Simulation summary

monoclinic (P21/c) Hf0.5Zr0.5O2 with Ga on 6.25% of the cation sites and compensating vacancies on 1.56% of the O sites, clamped to the polar phase's (001) plane at +1% biaxial strain, in its own lowest orientation, one quasi-random Hf15Zr15Ga2O63 cell | GGA-PBEsol (remark: not checked against measurements) | smallest of the three pseudocubic lattice parameters: 5.073 Å | pseudocubic lattice parameter bpc, with apc ≤ bpc ≤ cpc: 5.159 Å | longest edge of the pseudocubic cell: 5.288 Å
Ce-doped Pbcn HfO2 (6.25 cat.% Ce), Hf30Ce2O64 SQS supercell, one configuration, matched to the polar phase's (111) plane at +2% biaxial strain, own lowest-energy orientation | LDA (remark: not checked against measurements) | smallest of the three pseudocubic lattice parameters: 4.998 Å | pseudocubic lattice parameter bpc, with apc ≤ bpc ≤ cpc: 5.158 Å | longest edge of the pseudocubic cell: 5.456 Å
Sc/Nb co-substituted Hf0.5Zr0.5O2 (monoclinic, P21/c) with cation fractions of 12.5% and 12.5%, respectively, σ = 0, single SQS configuration, Hf12Zr12Sc4Nb4O64 | HSE (remark: not checked against measurements) | smallest of the three pseudocubic lattice parameters: 5.109 Å | pseudocubic lattice parameter bpc, with apc ≤ bpc ≤ cpc: 5.157 Å | longest edge of the pseudocubic cell: 5.292 Å
ZrO2:Sc (6.25 cat%) in the monoclinic P21/c phase with compensating V_O on 1.56% of sites, Zr30Sc2O63 SQS supercell, one configuration, matched to the polar phase's (111) plane at +2% biaxial strain, own lowest-energy orientation | r²SCAN (remark: not checked against measurements) | smallest of the three pseudocubic lattice parameters: 4.992 Å | pseudocubic lattice parameter bpc, with apc ≤ bpc ≤ cpc: 5.153 Å | longest edge of the pseudocubic cell: 5.348 Å
Hf0.5Zr0.5O2:Sc (12.5 cat%) in the monoclinic P21/c phase with compensating V_O on 3.12% of sites, σ = 0, single SQS configuration, Hf14Zr14Sc4O62 | r²SCAN (remark: not checked against measurements) | smallest of the three pseudocubic lattice parameters: 5.150 Å | pseudocubic lattice parameter bpc, with apc ≤ bpc ≤ cpc: 5.183 Å | longest edge of the pseudocubic cell: 5.305 Å
Pca2₁ HfO2 with 3.12% Ba on cation sites, compensated by vacancies on 1.56% of O sites, Hf31BaO63 SQS supercell, one configuration, matched to the polar phase's (111) plane at +1% biaxial strain, own lowest-energy orientation | r²SCAN (remark: not checked against measurements) | smallest of the three pseudocubic lattice parameters: 5.054 Å | pseudocubic lattice parameter bpc, with apc ≤ bpc ≤ cpc: 5.101 Å | longest edge of the pseudocubic cell: 5.293 Å
monoclinic P21/c Hf0.25Zr0.75O2 doped with 3.12% Ce on the cation sites, σ = 0, single SQS configuration, Zr24Hf7CeO64 | HSE (remark: not checked against measurements) | smallest of the three pseudocubic lattice parameters: 5.159 Å | pseudocubic lattice parameter bpc, with apc ≤ bpc ≤ cpc: 5.200 Å | longest edge of the pseudocubic cell: 5.332 Å
t-ZrO2 (P42/nmc), coherent with the (111) plane of the polar phase at +1% biaxial strain, in its own most stable orientation | LDA (remark: not checked against measurements) | smallest of the three pseudocubic lattice parameters: 5.048 Å | pseudocubic lattice parameter bpc, with apc ≤ bpc ≤ cpc: 5.050 Å | longest edge of the pseudocubic cell: 5.150 Å
tetragonal (P42/nmc) phase of HfO2 doped with Mg on 9.38% of cation sites, with 4.69% of the O sites vacant for charge compensation, σ = 0, single SQS configuration, Hf29Mg3O61 | r²SCAN+rVV10 (remark: not checked against measurements; the tetragonal cell is distorted, and is tetragonal only on average; nearer to cubic than to tetragonal) | smallest of the three pseudocubic lattice parameters: 5.064 Å | pseudocubic lattice parameter bpc, with apc ≤ bpc ≤ cpc: 5.069 Å | longest edge of the pseudocubic cell: 5.084 Å
non-polar orthorhombic (Pbcn) HfO2, clamped to the polar phase's (011) plane at +2% biaxial strain, in its own lowest orientation | r²SCAN+rVV10 (remark: not checked against measurements) | smallest of the three pseudocubic lattice parameters: 4.827 Å | pseudocubic lattice parameter bpc, with apc ≤ bpc ≤ cpc: 5.336 Å | longest edge of the pseudocubic cell: 5.614 Å
centrosymmetric orthorhombic (Pbcn) HfO2 with Cd dopants on 6.25% of the metal sites and dopant-compensating vacancies on 3.12% of the O sites, σ = 0, single SQS configuration, Hf30Cd2O62 | r²SCAN (remark: not checked against measurements) | smallest of the three pseudocubic lattice parameters: 4.915 Å | pseudocubic lattice parameter bpc, with apc ≤ bpc ≤ cpc: 5.246 Å | longest edge of the pseudocubic cell: 5.758 Å
tetragonal polymorph of ZrO2 (P42/nmc) with 3.12% of its cation sites taken by Sr and 3.12% by Mo, σ = 0, single SQS configuration, Zr30SrMoO64 | LDA (remark: not checked against measurements) | smallest of the three pseudocubic lattice parameters: 5.045 Å | pseudocubic lattice parameter bpc, with apc ≤ bpc ≤ cpc: 5.062 Å | longest edge of the pseudocubic cell: 5.117 Å
tetragonal (P42/nmc) HfO2 with Fe on 12.5% of the cation sites and compensating vacancies on 3.12% of the O sites, stress-free, one quasi-random Hf28Fe4O62 cell | HSE (remark: not checked against measurements; the tetragonal cell is distorted, and is tetragonal only on average) | smallest of the three pseudocubic lattice parameters: 5.051 Å | pseudocubic lattice parameter bpc, with apc ≤ bpc ≤ cpc: 5.087 Å | longest edge of the pseudocubic cell: 5.126 Å
monoclinic (P21/c) Hf0.5Zr0.5O2 with Al on 6.25% of the cation sites, Ce on 3.12% of the cation sites and compensating vacancies on 1.56% of the O sites, stress-free, one quasi-random Zr15Hf14Al2CeO63 cell | GGA-PBEsol (remark: not checked against measurements) | smallest of the three pseudocubic lattice parameters: 5.114 Å | pseudocubic lattice parameter bpc, with apc ≤ bpc ≤ cpc: 5.170 Å | longest edge of the pseudocubic cell: 5.273 Å
ZrO2, antipolar o-phase (Pbca), Sn on 6.25% of cation sites, 3.12% of O sites vacant and uncompensated, σ = 0, single SQS configuration, Zr30Sn2O62 | LDA (remark: not checked against measurements) | smallest of the three pseudocubic lattice parameters: 4.966 Å | pseudocubic lattice parameter bpc, with apc ≤ bpc ≤ cpc: 5.056 Å | longest edge of the pseudocubic cell: 5.218 Å
monoclinic (P21/c) Hf0.5Zr0.5O2 with Sr on 3.12% of the cation sites and compensating vacancies on 1.56% of the O sites, clamped to the polar phase's (111) plane at +2% biaxial strain, in its own lowest orientation, one quasi-random Zr16Hf15SrO63 cell | r²SCAN (remark: not checked against measurements) | smallest of the three pseudocubic lattice parameters: 4.980 Å | pseudocubic lattice parameter bpc, with apc ≤ bpc ≤ cpc: 5.154 Å | longest edge of the pseudocubic cell: 5.339 Å